Simulation summary

TiV4 in Fmmm, No. 69; RPA@r2SCAN (remark: doubtful: it includes the strain energy of another functional's geometry); formation energy 0.1 eV/atom
Pt2Pd5 in C2/m; SevenNet-l3i5 (machine-learned potential); formation energy 0.0 eV/atom